DFT results

compound & space group & method & remark & result \\
\hline
orthorhombic chromium monoboride & - & r2SCAN & With all its spins parallel, the crystal lies 7.7 meV per spin above this order in r2SCAN, which is far less than in the model. So its spins don't follow the model, and none of these values can be relied on & mean spins with what they induce (Cr) 0.57 μB \\
Cs2SrEuSb2 & P-4m2 & r2SCAN+U & - & mean spins with what they induce (Eu) 6.94 μB \\
MnO2Zn & I-42d, #122 & r2SCAN & - & mean spins with what they induce (Mn) 4.87 μB \\
CdTcCl6 & P-31m & r2SCAN+rVV10 & - & mean spins with what they induce (Tc) 3 μB \\